DFT results

Calculations on TaCu2 (Immm) with BEEF-vdW yield a formation energy of 0.18 eV/atom. With PBEsol, we obtain for RbLiZrF6 (P312, trigonal) a formation energy of -3.43 eV/atom.